Simulation summary

At the vdW-DF-C09 level, a neutral Ge vacancy in LaNiGe (P4/nmm) (24-atom cell) shows a N(E) within ~0.4 eV of EF of 0.837 states/eV per atom. According to WC, nickel-site cobalt (site 4 of 5) in WNi12Zn3 (P4/mmm) (doped with 8.33% cobalt) has a N(E) within ~0.4 eV of EF of 1.057 states/eV per atom, a spin polarisation in the vicinity of the Fermi level of -30.68 %, a net μ_spin per cell of 3.371 Bohr magnetons and a maximum local spin moment of 0.524 Bohr magnetons. According to vdW-DF-C09, Ni2InO4 (I41/amd) has a N(E) within ~0.4 eV of EF of 0.444 states/eV per atom, a spin polarisation in the vicinity of the Fermi level of 71.80 % and a maximum local spin moment of 1.120 Bohr magnetons. According to vdW-DF3-opt1, a neutral carbon vacancy (site 1 of 2) in Ta5C2N3 (Cm) (30-atom host supercell) has a N(E) within ~0.4 eV of EF of 0.414 states/eV per atom.